{"compound": "Ca₃GeSe₂S₂", "space_group": "Cm, monoclinic", "method": "r2SCAN+rVV10", "compression modulus [GPa]": 50}
{"compound": "PtTiSi", "space_group": "F4̄3m, cubic", "method": "DFT-r2SCAN", "compression modulus [GPa]": 180}
{"compound": "Zr6Hg2C5", "space_group": "R-3m", "method": "DFT-r2SCAN", "compression modulus [GPa]": 157}
{"compound": "Sn₃O₄F₄", "space_group": "Pbcn, orthorhombic", "method": "r2SCAN+rVV10", "compression modulus [GPa]": 70}